Simulation summary

* orthorhombic Nb3WCN2 (Imm2): r2SCAN heat of formation -0.80 eV/atom
* tetragonal Ir4Mg3Si (I4/mmm): PBEsol (remark: without LO-TO splitting) ω_max(Γ) 396 cm^-1
* tetragonal CrAu2 (I4/mmm): BLYP net spin moment 0.00 μB per atom
* tetragonal MgPbBi2 (P4/mmm): PBEsol atomic volume 28.3 Å^3/atom